DFT results

| compound | case | theory | remark | result |
|---|---|---|---|---|
| zircon-type ZrSiO4 | defect pair of a N dopant on an O site and a vacancy on the O sublattice, charge +2, spin 1/2, about Cs symmetry, nucleus: O with 1 Si at 1.63 Å and 2 Zr at 2.13 to 2.31 Å, 2.72 Å from the atom with the most spin, mean of 2 alike | HSE | - | spin-up minus spin-down p occupation in the atom's PAW sphere 0.025 electrons |
| the aqueous equilibrium [InBr(H2O)5]²⁺ + Br⁻ ⇌ [InBr2(H2O)4]⁺ + H2O | - | ωB97M-V/C-PCM//B3LYP-D4 with no outer waters | the same calculation in ωB97M-V/SMD missed its lab check | decadic logarithm of the complexation constant at 25 °C 12.3 |